According to rev-vdW-DF2, the transition state for H diffusion into the ferromagnetic Co(0001) surface (H overlayer of areal density 10.5 nm⁻² (5 atoms per cell), most weakly held atom between its optimal sites on the surface and no more than 2.15 Å beneath it, remainder left adsorbed) has a vibrational frequency of H in the fixed host (lower of two modes across the path) of 1687 cm⁻¹ and a vibrational frequency of H in the fixed host (higher of two modes across the path) of 1730 cm⁻¹.